Simulation summary

With HISS, we obtain for pyrite-type PtBi2 (space group No. 205) a density of states within about 0.4 eV of the Fermi energy of 0.237 states/eV per atom.

Calculations on AgRu7 (space group P4/mmm) with DFT (PBEsol) yield a bulk modulus of 280 GPa.

Calculations on Cs2OsO2Br4 (space group No. 12) with DFT (PBEsol) yield a cell volume per atom of 31.8 Å³ per atom.

Calculations on In4NP3 (space group R3m) with r2SCAN+D3(BJ)-ATM yield a calculated band-gap energy of 0.00 eV.

Calculations on Ca3ZnAl3Sn2 (space group P-62m) with HSE06 hybrid DFT yield a calculated band-gap energy of 0.00 eV.

Calculations on TaAg2Ga3 (space group No. 99) with WC (remark: doubtful) yield a density of states within about 0.2 eV of the Fermi energy of 0.432 states/eV per atom.

With HSE06 hybrid DFT, we obtain for Co2Zn2Ge (space group No. 164) a density of states within about 0.2 eV of the Fermi energy of 0.371 states/eV per atom, a G_Hill of 59.60 GPa, a Young's modulus (Voigt–Reuss–Hill average) of 157.2 GPa, a C11 of 248.6 GPa, a C12 of 134.6 GPa and a C13 of 71.62 GPa.

Calculations on IrPtCu (space group No. 129) with HSE06 hybrid DFT yield a bulk modulus of 237 GPa.

Calculations on zinc-blende MnN (space group No. 216) with HSE06 hybrid DFT yield a heat of formation of 0.57 eV per atom.

Calculations on BaB2SiS6 (space group No. 1) with DFT (PBEsol) yield a G_Hill of 32.17 GPa, a Young's modulus (Voigt–Reuss–Hill average) of 79.66 GPa, a polycrystalline Poisson's ratio ν (Hill average) of 0.238, a longitudinal wave speed cL in a polycrystal of 5.264 km/s and an aggregate shear-wave velocity VS of 3.086 km/s.

With PET-OMat-S (machine-learned potential), we obtain for YSc3In2N6 (space group No. 156) (+4.5% biaxial strain in (10-10), no Poisson relaxation) a strain energy per atom of 60.51 meV/atom and an average in-plane stress (tensile positive) of 15.48 GPa.

With rVV10, we obtain for NaTaOCl4 (space group C2) (-0.8% biaxial strain in the (100) plane) (remark: without LO-TO splitting) a highest optical phonon frequency at Γ of 502 1/cm.